DFT results

When BiInS3 (space group Pnma, No. 62) is calculated with r²SCAN+rVV10, the E(VB) − E(VB−1) is 0.00 eV.
We ran r²SCAN+rVV10 on CdK2Se4Zr (space group P2/m, No. 10) and found that its E_form is -1.36 eV per atom.